First-principles data

Task: estimate the DFT (PBEsol) result for P solute atom in the Σ9 (114)/[1-10] symmetric tilt GB of face-centred cubic Ir (areal solute density 1/1.25 nm⁻²) (remark: the same calculation in r2SCAN missed its lab check).
Answer: solute segregation energy to the lowest-energy site from a substitutional site in bulk Ir (negative if bound) -2.12 eV